Simulation summary

formula	space group	system	functional	remark	result
gas-phase reaction of the precursor Ir(C2H4)(acac) with the co-reactant SiH2Cl2, giving IrH(SiHCl2)(C2H4)(acac) by oxidative addition	-	acac: acetylacetonate	r²SCAN-D4//ωB97X-D3(BJ)	the same calculation in ωB97M-V missed its lab check on transition metals' reaction enthalpies	ΔH_rxn at 298 K -277.5 kJ/mol
amorphous In-Ga oxide (In:Ga = 1:2)	-	O atom (bonded to 1 In and 2 Ga; 2.97 Å from the defect) at an O vacancy holding two H (charge 0; as two H on metals; the missing O was bonded to 2 In and 1 Ga; nearest metals Ga at 1.9 Å, Ga at 2.7 Å, In at 2.9 Å, Ga at 3.2 Å and In at 3.3 Å)	r2SCAN	not checked against measurements; a learned potential made the glass; with the core hole its sign may differ	initial-state oxygen 1s core-electron binding energy minus its mean value in the film without defects -0.20 eV; O 1s binding energy shift without final-state effects, relative to the same atom in the absence of the defect 0.03 eV
gas-phase ion-pair formation e⁻ + GaMe3(NCMe) → GaMe3⁻ + MeCN⁺ + e⁻	-	NCMe: acetonitrile	CCSD(T)//ωB97X-D3(BJ)	not checked against measurements	thermodynamic energy threshold E_thr at 0 K 12.72 eV
Si	Fd-3m	interstitial Ge at the 90° Shockley partial, Burgers vector 1/6⟨112⟩, line along ⟨110⟩, glide plane (111), core structure: glide set, with the double-period reconstruction, one defect per 15.4 Å of line	r2SCAN	this method missed its lab check; the core shifts or is rebuilt, so it depends on the defects' spacing	binding energy to the dislocation (positive = attractive) for a mid-gap Fermi level, charge state 0 at the core and +2 in the bulk 2.12 eV; defect–dislocation binding energy for q = +1, positive for attraction 2.09 eV; defect–dislocation binding energy for q = 0, positive for attraction 2.18 eV; defect–dislocation binding energy for q = -1, positive for attraction 2.48 eV
amorphous Ga-Zn oxide (Ga:Zn = 5:1)	-	O atom (neighbours Ga at 1.86 Å (which has 4 O), Ga at 1.86 Å (4 O), Ga at 1.95 Å (5 O)), defect-free, quenched sample 4, rearranged to a lower form, 1 eV broadening, energy scale calibrated to ZnO's measured peak	r²SCAN with a full core hole	such values missed their lab check; a learned potential made the glass	O K-edge XANES onset energy at σ = 0.25 Mb 532.78 eV; centroid energy of the O K-edge absorption spectrum between 528 and 548 eV 538.88 eV; position of the 1st of 4 absorption peaks at the O K edge 534.2 eV; position of the 2nd of 4 oxygen K-edge absorption peaks 537.3 eV; position of the 3rd of 4 oxygen K-edge X-ray absorption peaks 538.8 eV; location of the 4th of 4 maxima in the O K-edge absorption cross-section 545.7 eV
vapor-phase exchange reaction of Ta(CH3O)5 with SiH3N(CH3)2 yielding Ta(N(CH3)2)(CH3O)4 and SiH3OCH3	-	-	ωB97X-D3(BJ)	-	internuclear separation of the reacting Ta–O bond in the first reactant 1.92 Å; first-reactant Mayer bond order for the Ta–O bond that undergoes reaction 1.05; q(Ta) (Hirshfeld, reactant 1) 0.87 e; d(Si–N) of the reacting bond in the second reactant 1.72 Å; Si–N Mayer bond order in the second reactant (reacting bond) 1.11; Hirshfeld charge on Si in the second reactant 0.34 e
regular O atom near the interface of nitrided SiO2 on the polar faces of 4H-SiC	-	0.6 Å into the amorphous SiO2 from interface 2, the C face, (000-1), of 4H-SiC against nitrided SiO2, total charge +1, reaction: H in a bond of the channel → H on the interface's O	HISS	one path at one site in one model; not checked against measurements	forward activation energy 1.44 eV; E_a,rev 2.48 eV; reaction energy, ΔE -1.04 eV
In-Ga-Zn oxide (amorphous, 2:1:3 metal atomic ratio)	-	Zn atom (neighbours O at 1.99, 2.05 and 2.06 Å; H at 1.60 Å; nearest metal Zn at 2.70 Å; 1.6 Å from the defect) at an O vacancy holding two H (charge 0; as two H on metals; the missing O was bonded to 2 In and 2 Zn; nearest metals In at 2.2 Å, In at 2.2 Å, Zn at 2.4 Å, Zn at 3.1 Å and Zn at 3.1 Å)	LAK on r²SCAN geometries	such values missed their lab check; a learned potential made the glass	⁶⁷Zn quadrupolar coupling constant C_Q -22.4 MHz; electric-field-gradient (EFG) asymmetry η 0.64
substitutional zinc on an tungsten site in a-W36Si14N50	-	site-averaged	r2SCAN	not checked against measurements; a learned potential made the glass; the glass settled further at some sites; only 2 sites gave a value; sites were chosen for an easy hop of the host's atom	migration barrier into a neighboring W vacancy 0.51 eV
wurtzite Al0.67Sc0.33N with 2.08% Mg and 2.08% Si on the cation sublattice	-	stress-free, single Al30Sc16SiMgN48 special quasirandom structure, collective polarization reversal through the hexagonal-BN-like intermediate	PBEsol	the same calculation in r2SCAN+rVV10 missed its lab check; real films switch at far lower fields	E_c (intrinsic, max. path slope, forward) 8.9 MV/cm; intrinsic coercive field from the maximum slope of the switching path, backward 8.6 MV/cm
a free-standing (210) film of 4 cation layers cut from brookite (Pbca) TiO2	-	indexed on a 9.2 × 5.4 × 5.1 Å cell, with 7 H2O taken up on each face per 73 Å² cell	one-shot HSE06 on r²SCAN+rVV10 orbitals and geometries	this method missed its lab check; some molecules are loosely bound and turn easily; sensitive to the arrangement of H; the k-mesh can miss a band edge	ionization energy from the bulk VBM averaged over both surfaces 7.44 eV
α-cristobalite SiO2(101) with 4.9 single silanols per nm²	-	reaction O-Ti(C5H5)(NMe2)2* + H2O → O-Ti(C5H5)(NMe2)(OH)* + HNMe2 (co-reactant's ligand exchange; following O-H* + TiCp(NMe2)3 → O-Ti(C5H5)(NMe2)2* + HNMe2; the grafted Ti is bonded to one O of the surface), 1.63 nm² cell	transition-state theory on RPBE//r²SCAN+rVV10	r2SCAN+rVV10 missed its lab check on barriers; a higher saddle may lie on the way; a lower path may exist	log10 of the reaction rate per free site (s⁻¹) from the gas phase at 1 Torr and 100 °C -9.7; log10 of the reaction rate per free site (s⁻¹) from the gas phase at 1 Torr and 200 °C -7.2; log10 of the reaction rate per free site (s⁻¹) from the gas phase at 1 Torr and 300 °C -5.6; log10 of the reaction rate per free site (s⁻¹) from the gas phase at 1 Torr and 400 °C -4.5; lg(k/s⁻¹) for passage over the barrier from the adsorbed state at 100 °C -2.1; lg(k/s⁻¹) for passage over the barrier from the adsorbed state at 200 °C 1.1
Cd-doped Ge (Fd-3m, 6.8×10²⁰ cm⁻³, 1.56 at.% substitutional Cd)	-	neutral dopants in a periodic supercell, undoped r2SCAN lattice parameters, without SOC, CBM taken at L	TASK on r²SCAN geometries	not checked against measurements	host-core-aligned shift of the valence band maximum (VBM) with doping 0.304 eV; spectral weight P_Km(k) of the valence band edge state 80 %; fraction of the valence band edge state on cadmium 6.3 %; conduction-band shift ΔE_c relative to the undoped crystal, aligned at the host cores 0.082 eV; remaining spectral weight at the bottom of the conduction band 93 %; fraction of the conduction band edge state on cadmium 0.4 %
isolated Ta adatom at the A step of stepped Ni(111) (square microfacet)	-	-	transition-state theory on r²SCAN+rVV10 with RPBE's prefactor	this method missed its lab check on barriers; the adatom is metastable, as it's lower once it enters or rearranges the surface; only a scale, as the barrier is under 3 kT	terrace site-to-site jump frequency per path at 25 °C 5.5e+11 s⁻¹; terrace site-to-site jump frequency per path at 100 °C 7.5e+11 s⁻¹; terrace site-to-site jump frequency per path at 250 °C 1e+12 s⁻¹; terrace site-to-site jump frequency per path at 400 °C 1.3e+12 s⁻¹
α-In2Se3-prototype monolayer AlInSe2Te (top to bottom Se-In-Te-Al-Se)	-	reversed polarity (4-fold metal at top), cell clamped to the polar one (4-fold metal at bottom)	r2SCAN	not checked against measurements	ΔE relative to the polar phase -16.50 meV per 5-atom cell; change in electrostatic potential from the vacuum below to the vacuum above 1.299 V
reaction MoCp2Cl2* → MoCp2Cl* + Cl* on Mo(110) precovered with 11.4 O per nm²	-	surface cell area 1.75 nm²	rev-vdW-DF2	this method missed its lab check on clean surfaces' barriers; the layer has a lower arrangement that the search missed; the barrier may be far too high, as the path may not begin at the reactant's lowest pose; the layer rearranges into a higher form than its reference, and a lower one may exist; no saddle was found on the path	ΔE_max of the proposed path vs. adsorbed reactant 0.64 eV
sphalerite-type AlN with Sr and Ge occupying 16.7% and 16.7% of the cation sublattice, respectively	-	no applied stress, one SQS realization with cell contents Al32Sr8Ge8N48	r2SCAN	the same calculation in HSE06 missed its lab check	calculated energy band gap (counting any defect levels) 1.70 eV
activated complex of the bimolecular gas-phase abstraction in which IrH(CO)4 and NH2 react to form Ir(CO)4 and NH3	-	doublet reaction channel	ωB97X-D3(BJ)	-	magnitude of ν_imag 192 cm^-1; overall charge on the first reactant's atoms by Hirshfeld (stockholder) partitioning 0.01 e; spin density summed over the first reactant's atoms 0.17
monoclinic ZrO2	P21/c	C on O's site next to Ge on Zr's site, charge -2, at a 4-fold site of O, C1 symmetry	RPBE at r²SCAN's lattice	-	carbon–germanium bond distance in the defect center 1.897 Å
4H-silicon carbide	-	C–F defect pair (C_Si–F_i), Si(h) site, total magnetization 1 μ_B (q = 0) and 0 μ_B (q = -1), metastable structure at q = -1	HSE06 + one-dimensional multiphonon theory	one charge is never the lowest (negative U); the pair isn't bound at some charges; from an extrapolated curve; other routes probably dominate; such values missed their lab check badly, and real capture can be far faster	hole-capture cross section of the -1 charge state at 300 K, direct multiphonon process 2.4e-21 cm²; hole-capture cross section of the -1 charge state at 150 K, direct multiphonon process 2.6e-22 cm²; hole-capture cross section of the -1 charge state at 450 K, direct multiphonon process 2.3e-20 cm²; C_p (300 K, direct multiphonon capture, defect charge q = -1 before capture) 2.2e-14 cm³/s; activation energy of the hole capture cross section near 300 K for charge state -1 0.13 eV
monoclinic HfO2	P21/c	Si on Hf's site next to Si on Hf's site, charge +1, spin 1/2, about C1 symmetry, nucleus: Hf with 7 O at 2.01 to 2.27 Å, 2.27 Å from the atom with the most spin	PBEsol on HSE06 geometries	-	site spin magnetisation (Voronoi-cell integration) -0.009 electrons
fluorinated α-Al2O3(0001) with 15.3 F/nm²	-	reaction Al* + 3 F* + 3 NH3(g) → Al vacancy + Al(NH2)3(g) + 3 HF(g) at a top Al atom (originally bonded to 3 O and 3 F), 1.37 nm² surface cell	rev-vdW-DF2//r²SCAN+rVV10	r2SCAN+rVV10 missed its lab check on which materials etch	ΔE_overall per atom removed 6.96 eV
α-gallium nitride	-	Li–Sc defect pair (Li_Ga–Sc_Ga), charge -1, spin 1/2, about C1 symmetry, nucleus: N with 4 Ga at 1.95 to 1.96 Å, 2.99 Å from the atom with the most spin	HSE06	-	PAW-sphere p spin population of the atom 0.033 electrons
β-Ga2O3	C2/m	Li on Ga's site next to N on O's site, charge +1, spin 1, on the Ga site with 4 O at a mean 1.84 Å and the O site with 3 Ga at a mean 1.91 Å, about C1 symmetry, nucleus: Ga with 4 O at 1.83 to 1.85 Å, 3.99 Å from the atom with the most spin	DD-PBE0 on HSE06 geometries	the isotropic part lacks core polarization	isotropic hyperfine parameter a(⁶⁹Ga) 4.88 MHz; Ga-69 dipolar hyperfine constant A_dip (A∥ = A_iso + 2A_dip) 0.69 MHz